Computed values

## Y₃Ni₂ZnN [Fd3̄m, #227]
r2SCAN meta-GGA results
calculated density: 6.43 g/cm^3
energy relative to the most stable decomposition products: 108 meV atom⁻¹
cohesion energy: 4.75 eV atom⁻¹
DOS at EF: 0.61 per eV per atom

## Nb4CoAl7 [P-3m1]
r2SCAN meta-GGA results
calculated density: 5.62 g/cm^3
energy relative to the most stable decomposition products: -6 meV atom⁻¹
cohesion energy: 5.10 eV atom⁻¹
DOS at EF: 0.29 per eV per atom

## Ti2Si2SeS [P4mm]
r2SCAN meta-GGA results
calculated density: 4.65 g/cm^3
energy relative to the most stable decomposition products: 40 meV atom⁻¹
cohesion energy: 5.02 eV atom⁻¹
DOS at EF: 0.16 per eV per atom

## Cs12Ag6Bi5AuCl36 [C2/m]
HSE06 hybrid DFT results
calculated density: 4.05 g/cm^3
energy relative to the most stable decomposition products: 9 meV atom⁻¹

## ZnCN₂ [P4₂/mmc, #131]
r2SCAN meta-GGA results
calculated density: 3.39 g/cm^3
cohesion energy: 4.76 eV atom⁻¹

## MgZnSiO₄ [Imma, #74]
r2SCAN meta-GGA results
calculated density: 4.54 g/cm^3
energy relative to the most stable decomposition products: 71 meV atom⁻¹
cohesion energy: 5.33 eV atom⁻¹

## Y₄Rh₂N [Fd3̄m, #227]
r2SCAN meta-GGA results
calculated density: 6.86 g/cm^3
energy relative to the most stable decomposition products: 116 meV atom⁻¹
cohesion energy: 5.58 eV atom⁻¹
DOS at EF: 0.74 per eV per atom

## Hf2SnC MAX phase [P63/mmc]
r2SCAN meta-GGA results
calculated density: 11.69 g/cm^3
cohesion energy: 6.73 eV atom⁻¹
DOS at EF: 0.375 per eV per atom
experiment: density 11.8 g/cm³ (theoretical density from lattice parameters)

## BaSc₂Zr₃C₅ [C2/m, #12]
r2SCAN meta-GGA results
calculated density: 4.52 g/cm^3
cohesion energy: 6.53 eV atom⁻¹
DOS at EF: 0.289 per eV per atom

## VSbO₅ [P2₁2₁2₁, #19]
r2SCAN+U results
calculated density: 3.93 g/cm^3
energy relative to the most stable decomposition products: -29 meV atom⁻¹

## Ba₄Mo₁₄N₂₁ [P6̄, #174]
r2SCAN meta-GGA results
calculated density: 7.54 g/cm^3
energy relative to the most stable decomposition products: -33 meV atom⁻¹
cohesion energy: 5.57 eV atom⁻¹
DOS at EF: 0.28 per eV per atom

## Ni4MnRe4As2TeO28 [P312]
r2SCAN+U+rVV10 results
calculated density: 5.98 g/cm^3
energy relative to the most stable decomposition products: 23 meV atom⁻¹